Simulation summary

| Crystal | Space group | Case | Method | Result |
|---|---|---|---|---|
| tetragonal RhMoZrHf | P4mm, tetragonal | at 3 GPa | DFT-r2SCAN | volume change -1.666 % |
| trigonal CdPb₅S₅Se | P3m1, trigonal | +1% uniaxial strain along [0001] | DFT-HSE06 | volume per atom 26 Å³/atom |